Calculated properties

Within MACE-MPA-0 (machine-learned potential), the lanthanum yttrium oxide LaY3O [No. 123] (remark: doubtful: the cell and its end members may not have kept one structure) is found to have a mixing enthalpy with respect to Pm-3m La4O and Pm-3m Y4O of -25.60 meV atom⁻¹.